Calculated properties

| Compound | Functional | Remark | Result |
|---|---|---|---|
| single Hf atom on freestanding 1T-ZrS2 monolayer with one S vacancy in the top S layer | HSE06+rVV10 on r2SCAN+rVV10 geometries | the same calculation in r2SCAN+rVV10 missed its lab check; may not be converged | ETS − E_free atom for penetration through the sheet -3.80 eV; energy at the through-sheet saddle point with respect to an adatom on the defect-free sheet 1.59 eV |
| one Rh atom on free-standing monolayer 1T-PtSe2 with one Pt vacancy | r2SCAN+rVV10 | this method missed its lab check; may not be converged | ETS − E_free atom for penetration through the sheet -3.23 eV; relative energy of the pass-through transition state (zero: Rh atom in its bulk) 2.55 eV; energy at the through-sheet saddle point with respect to an adatom on the defect-free sheet -0.30 eV |
| single Pt atom on freestanding pristine monolayer 1T-HfS2 | r2SCAN+rVV10 | this method missed its lab check; may not be converged | ETS − E_free atom for penetration through the sheet -2.26 eV; relative energy of the pass-through transition state (zero: Pt atom in its bulk) 3.85 eV |
| one Ni atom on free-standing graphene with a single C vacancy under 6% biaxial tensile strain | HSE06+rVV10 on r2SCAN+rVV10 geometries | the same calculation in r2SCAN+rVV10 missed its lab check; the saddle is unconfirmed | ETS − E_free atom for penetration through the sheet -5.99 eV; energy at the through-sheet saddle point with respect to an adatom on the defect-free sheet -4.76 eV |
| Re single atom on pristine 1H-phase WSe2 monolayer, free-standing | r2SCAN+rVV10 | this method missed its lab check; a second code binds it more weakly | ETS − E_free atom for penetration through the sheet -0.77 eV |
| one Ni atom on free-standing pristine monolayer 1T-PtSe2 | HSE06+rVV10 on r2SCAN+rVV10 geometries | the same calculation in r2SCAN+rVV10 missed its lab check; may not be converged | ETS − E_free atom for penetration through the sheet -0.78 eV |
| one Ru atom on free-standing graphene with a divacancy whose 4 rim atoms are each terminated by one H | rev-vdW-DF2 on r2SCAN+rVV10 geometries | the same calculation in r2SCAN+rVV10 missed its lab check | ETS − E_free atom for penetration through the sheet -2.60 eV; energy at the through-sheet saddle point with respect to an adatom on the defect-free sheet -0.77 eV |
| Sc single atom on pristine 1H-phase MoSe2 monolayer, free-standing | RPBE on r2SCAN+rVV10 geometries | the same calculation in r2SCAN+rVV10 missed its lab check | ETS − E_free atom for penetration through the sheet -0.03 eV |
| single Li atom on freestanding 1T-HfS2 monolayer with one S vacancy in the top S layer | RPBE on r2SCAN+rVV10 geometries | the same calculation in r2SCAN+rVV10 missed its lab check | ETS − E_free atom for penetration through the sheet -0.16 eV; energy at the through-sheet saddle point with respect to an adatom on the defect-free sheet 2.44 eV |
| single Ir atom on freestanding pristine monolayer 1T-HfS2 | r2SCAN+rVV10 | this method missed its lab check; may not be converged | ETS − E_free atom for penetration through the sheet -2.60 eV; relative energy of the pass-through transition state (zero: Ir atom in its bulk) 4.98 eV |
| individual Nb atom on free-standing graphene with a pore-6 defect (six atoms of one ring removed), its 6 edge atoms each decorated with a single F | HSE06+rVV10 on r2SCAN+rVV10 geometries | the same calculation in r2SCAN+rVV10 missed its lab check | ETS − E_free atom for penetration through the sheet -0.94 eV; energy at the through-sheet saddle point with respect to an adatom on the defect-free sheet 0.26 eV |
| single Al atom on freestanding 1T-TiS2 monolayer with one S vacancy in the top S layer | rev-vdW-DF2 on r2SCAN+rVV10 geometries | the same calculation in r2SCAN+rVV10 missed its lab check | ETS − E_free atom for penetration through the sheet -1.57 eV; energy at the through-sheet saddle point with respect to an adatom on the defect-free sheet 1.71 eV |